Compound  Symmetry  System  Method  Remark  Result
hexagonal Lu-Pd-Al compound LuPdAl  P-62m, #189  r2SCAN-relaxed structure  LAK + Boltzmann transport with a constant mean free path  the same calculation in r2SCAN missed its lab check; so anisotropic that a polycrystal's value can lie far from the mean  low-field Hall coefficient R_0 for H ∥ a at T = 295 K 0.603 ×10⁻¹⁰ m³/C; low-field ordinary Hall coefficient R_H at 295 K for B ∥ c 0.443 ×10⁻¹⁰ m³/C; ordinary ⟨R_H⟩ (295 K, B → 0, orientation average) 0.550 ×10⁻¹⁰ m³/C
clean Mo(110)  -  surface Mo atom (bonded to 10 Mo, and to C and F of the adsorbate; level with the adsorbate-free surface's top heavy atom; one of 3 alike) beside reacted hexafluorobutadiene (split into C4F4 (on Mo) and 2 × F (on Mo)), adsorbate coverage of 0.89 per nm²  r2SCAN on r2SCAN+rVV10 geometries  other products may be lower  Q_Bader of Mo (ground state) 0.47 e; QTAIM charge of Mo in the presence of the core hole, including the hole's charge 0.03 e; spread of the Mo 3d5/2 initial-state shifts across like atoms (highest minus lowest) 0.08 eV
reaction Mo((CH3)3CNH)((CH3)3CN)(NH2)* + H* → Mo((CH3)3CN)(NH2)* + (CH3)3CNH2* on Mo/N-terminated β-Mo2N(001)  -  -  rev-vdW-DF2  the saddle is only one stage's, and another may be higher; DFT didn't follow the whole path  Mo–N distance in the transition state, breaking bond 2.86 Å; N-H bond length in the transition state (forming bond) 1.05 Å; magnitude of the imaginary frequency at the transition state in the rigid-slab approximation 117 cm-1; net adsorbate charge at the transition state from Bader analysis -0.45 e; ΔE_ZPE‡ for the forward reaction 0.14 eV
gas-phase reaction WF6 + cyclo[OSiH2OSiH2OSiH2OSiH2] → W(OSiH2OSiH2OSiH2OSiH2F)F5  -  second reactant: a molecular model of a siloxane ring of four Si; surface modeled: silica  PBE0-D3(BJ)//ωB97X-D3(BJ)  not checked against measurements  Δ_rH(298 K) -57.1 kJ/mol
isolated neutral Tc–Cd atom pair  -  lowest state identified, atoms colliding head-on, vs. initial relative kinetic energy  scalar-relativistic MP2  not checked against measurements  minimum interatomic separation R_min in a collision at 1000 eV 0.699 Å; minimum interatomic separation R_min in a collision at 3000 eV 0.4985 Å
a Si dangling bond (backed by two Ge and one Si) near the interface of HfO2/SiO2 on Si0.75Ge0.25(001) strained to Si  -  0.6 Å into the Si0.75Ge0.25 from interface 4, the lower (001) face of Si0.75Ge0.25 against SiO2, total charge +1, reaction: Si-H + H on an anion → bare Si + H2  DFT-HSE06  one path at one site in one model; an end point may not be fully relaxed; the path dips below its end; this method missed its lab check  final-state energy minus the summed energies of the lone neutral dangling bond, gas-phase H2 and a hole at the Si0.75Ge0.25 valence band edge 0.53 eV
monoclinic ZrO2  P21/c  C on O's site next to a vacancy of O, charge +1, spin 1/2, on the O site with 4 Zr at a mean 2.21 Å and the O site with 3 Zr at a mean 2.09 Å, about C1 symmetry, nucleus: Zr with 6 O at 2.06 to 2.32 Å and 1 C at 2.39 Å, 2.39 Å from the atom with the most spin  DFT-HSE06  this charge is never the stable one; the isotropic part lacks core polarization  ⁹¹Zr dipolar hyperfine term T (A∥ = a_iso + 2T) -5.85 MHz
amorphous form of InGaZnO4  -  Zn atom (bonded to 4 O and 1 H; to 4 O without the defect; 1.82 Å from the defect) at interstitial H (charge -1; as H on metal; nearest metals Ga at 1.6 Å, Zn at 1.8 Å, Zn at 2.9 Å, Ga at 3.1 Å and Zn at 3.5 Å)  DFT-r2SCAN  such values missed their lab check; a learned potential made the glass; usually not the lowest form at this charge; includes a lasting rearrangement of the glass; the sign means little, as η is near 1  ⁶⁷Zn quadrupole coupling C_Q (eQV_zz/h) -12.4 MHz; quadrupolar asymmetry parameter η_Q 0.97